When MgNi3P2 (Amm2) is calculated with DFT-r2SCAN, the modulus of rigidity (G) is 47 GPa and the elastic modulus (E) is 127 GPa.
When Y4Mn3Co3Al2 (P-6m2) is calculated with DFT-r2SCAN, the modulus of rigidity (G) is 35 GPa and the elastic modulus (E) is 91 GPa.
When NaHgAs (F-43m) is calculated with r2SCAN+rVV10, the modulus of rigidity (G) is 23 GPa and the elastic modulus (E) is 59 GPa.
We ran DFT-r2SCAN on RhIrAl2 (P4/mmm) and found that its modulus of rigidity (G) is 121 GPa and its elastic modulus (E) is 309 GPa.
We ran DFT-r2SCAN on PdGeO4 (P21/c) and found that its modulus of rigidity (G) is 124 GPa and its elastic modulus (E) is 314 GPa.
When ZrFeBi (F-43m) is calculated with DFT-r2SCAN, the modulus of rigidity (G) is 57 GPa and the elastic modulus (E) is 142 GPa.
We ran DFT-r2SCAN on MgZnBe4N4 (R3m) and found that its modulus of rigidity (G) is 130 GPa and its elastic modulus (E) is 320 GPa.
When Ba2FeRh4B4 (Fmmm) is calculated with DFT-r2SCAN, the modulus of rigidity (G) is 72 GPa and the elastic modulus (E) is 183 GPa.
We ran DFT-r2SCAN on Al2S3 (Pnma) and found that its modulus of rigidity (G) is 27 GPa and its elastic modulus (E) is 68 GPa.
We ran DFT-r2SCAN on cubic Laves phase ZrNi2 and found that its modulus of rigidity (G) is 82 GPa and its elastic modulus (E) is 214 GPa.
When CuMo2F8 (P2/m) is calculated with r2SCAN+U, the modulus of rigidity (G) is 17 GPa and the elastic modulus (E) is 45 GPa.
We ran r2SCAN+rVV10 on In13P11S3 (P3) and found that its modulus of rigidity (G) is 28 GPa and its elastic modulus (E) is 72 GPa.
When BaSbTe3 (P21/c) is calculated with DFT-r2SCAN, the modulus of rigidity (G) is 13 GPa and the elastic modulus (E) is 34 GPa.
When Fe2As (diiron arsenide) (Amm2) is calculated with DFT-r2SCAN, the modulus of rigidity (G) is 51 GPa and the elastic modulus (E) is 133 GPa.
We ran r2SCAN+U on LaCoO3 (lanthanum cobaltite) (Pnma) and found that its modulus of rigidity (G) is 70 GPa and its elastic modulus (E) is 184 GPa. As measured, LaCoO3 (R-3c) has a Young's modulus of 83 GPa (ceramic).
When Sr3MnGe4As2 (P-3m1) is calculated with DFT-r2SCAN, the modulus of rigidity (G) is 29 GPa and the elastic modulus (E) is 73 GPa.